Calculated properties

When the (100) surface of Cs2TiClBr5 (space group I4mm) (11.2 Å film) is calculated with r2SCAN+SOC (remark: doubtful: it includes the strain energy of another functional's geometry), the surface energy σ is 0.11 J/m2. We ran DFT-PBEsol on rhombohedral PbSnO3 (11-20) (space group R-3, no. 148) (8.2 Å thick film) and found that its valence band maximum below the vacuum level is 6.23 eV. We ran MACE-MPA-0 (machine-learned potential) on monoclinic HfV2O6 (1 1 0) (space group C2/m, no. 12) (9.7 Å thick film) and found that its surface energy σ is 0.74 J/m2. We ran r2SCAN+SOC on a substitutional Ga impurity at the Sn site (Ga_Sn) (site 1 of 3) in monoclinic ordered Sn0.1875Ge0.8125 (space group Cm, no. 8) (site fraction 1/6) (remark: doubtful: it includes the strain energy of another functional's geometry) and found that its energy of substitution is -0.22 eV.